Calculated properties

Calculations on SnSiO$_{4}$ [C222$_{1}$] (-2% biaxial strain in the (001) plane) with HSE06@PBE yield a calculated minimum direct band gap of 4.830 eV.
Calculations on Sc$_{3}$GaAlN$_{5}$ [R3m] (on the lattice of Sc3InAlN5) with HSE03 yield a calculated minimum direct band gap of 2.579 eV.